Calculated properties

Calculations on a neutral Zn-on-Al antisite defect in BaZn₂Al (R3̄m) (supercell size: 32 atoms) with N12 yield a density of states within about 0.4 eV of the Fermi level of 0.616 states/eV per atom. Calculations on Pt at the Nb position in 2H-niobium diselenide (P6₃/mmc) (site fraction 1/8) with r2SCAN+D3(BJ) (remark: doubtful: the average over energy may be far from the value at the Fermi level itself, and can even change the other way) yield a density of states within about 0.4 eV of the Fermi level of 0.443 states/eV per atom. Calculations on a sheet of Al3B5N5P3 (Cm) (2 layers) with optB88-vdW (remark: doubtful) yield an ionization energy of 5.11 eV. With HISS, we obtain for the (010) cesium tetrafluoroborate surface (Pnma) (thickness t = 8.7 Å) a calculated smallest direct gap of 9.960 eV.